First-principles data

formula; symmetry; functional; remark; hole mass (harmonic mean over directions) [m_e]
Tl2SnPbS3; Cm; r2SCAN+rVV10+SOC; doubtful: the gap is so narrow that the bands may be inverted; 0.190